DFT (r2SCAN) run on HgInGaSe4 in C2 finished: electron effective mass = 0.13 m_0
r2SCAN+SOC run on NbWCN (0 1 0) surface in No. 8, 8.7 Å film (remark: doubtful: it includes the strain energy of another functional's geometry) finished: surface energy per unit area = 3.5 J/m²
DFT-PBE run on Sc2PBrCl2 in P4/mmm finished: density = 3.142 g/cm³, nearest-neighbor distance averaged over all atoms = 2.561 angstrom, lattice parameter a = 5.357 angstrom, c-axis lattice parameter = 5.005 angstrom, mean separation ⟨d⟩ between bromine and its 2 closest neighbors = 2.678 angstrom, mean separation ⟨d⟩ between chlorine and its 2 closest neighbors = 2.502 angstrom
DFT-PBE run on Li5PCl2 in No. 10, Na_Li (site 4 of 5), 1 in 20 finished: lattice parameter a = 7.254 angstrom, unit cell dimension b = 4.152 angstrom, c-axis lattice parameter = 10.04 angstrom, ⟨d⟩ from the doped site to its 5 NNs = 2.738 angstrom, relative variation of the volume per atom = 2.468 %
DFT-PBE run on M'-YTaO4 in P2/c, N substituting for O (3-fold site), 3.12% N finished: lattice parameter a = 5.150 angstrom, unit cell dimension b = 5.547 angstrom, c-axis lattice parameter = 5.337 angstrom, average distance from the dopant site to its nearest neighbor = 1.952 angstrom, relative variation of the volume per atom = 0.445 %
MACE-MPA-0 (machine-learned potential) run on Co2AgCu (1 1 0) surface in No. 99, 5.7 Å film finished: surface energy per unit area = 1.5 J/m²
HSE06@PBE run on HfSnS4 (1 0 0) surface in No. 4, 12.4 Å film finished: calculated band gap Eg = 1.4 eV
DFT (r2SCAN) run on D022 NbPd3 (1 0 0) surface in No. 139, 5.9 Å film finished: calculated band gap Eg = 0.0 eV
r2SCAN+rVV10 run on Ti2NbN3 (0 0 1) surface in No. 139, 6.4 Å film finished: density of states within about 0.2 eV of the Fermi energy = 0.342 states/eV per atom
EAM (force field) run on Pt3Au2Cu in No. 12 finished: G_Hill = 48.16 GPa, E_Hill = 134.8 GPa
DFT-PBE run on Ga2AlNAs2 (0 1 0) surface in No. 44, 7.7 Å film finished: ionization potential (IP) = 4.4 eV
DFT-PBEsol run on W3Ge2Si4 in No. 42 finished: density of states within about 0.2 eV of the Fermi energy = 0.123 states/eV per atom
DFT (r2SCAN) run on tr6-CaSi2, neutral V_Si (site 1 of 2), 24-atom cell, Ca-rich finished: E_form = 0.4 eV
DFT-PBEsol run on AgTa2Sb3 in P-4m2, Pt substituting for Ag, 1 in 4 finished: lattice parameter a = 3.823 angstrom, c-axis lattice parameter = 8.318 angstrom, ⟨d⟩ from the doped site to its 8 NNs = 2.778 angstrom, relative variation of the volume per atom = -0.445 %
HSE06@PBE run on Cs2Rb2Cl3Br in No. 25, under +0.8% of biaxial strain in the (100) plane ({110} on the underlying tetragonal axes) finished: calculated width of the largest electronic gap close to EF = 5.722 eV, calculated energy gap between occupied and unoccupied states = 5.722 eV
MACE-MPA-0 (machine-learned potential) run on RhNi2Al3 in C2/m, (001) surface, 12.4 Å film finished: surface energy per unit area = 1.5 J/m²